Computed values

## RbCaCl₃(001) (space group Pnma)
r2SCAN+rVV10 results
E_surf: 0.4 J/m2

## Ti6CN5 (space group C2/m), (131) surface
r2SCAN results
remark: on (131), N next to Ti, H to N
r2SCAN energy of NH₃ fragments coadsorbed on neighboring sites: 0.18 eV

## LiBiGa₆O₁₂ (space group R-3)
HSE06 results
calculated E_gap: 2.8 eV

## In5O5(OH)Cl4 (space group P21/m)
optB86b-vdW results
ΔEf: -1.5 eV per atom